Simulation summary

formula	symmetry	method	result
Ta6V2Pd	Immm	DFT (PBEsol)	electronic DOS in a window of about ±0.2 eV centered on the Fermi energy 0.858 states/eV per atom
Pb2LaTaO6	R-3	r2SCAN meta-GGA	formation energy from the elements -2.57 eV per atom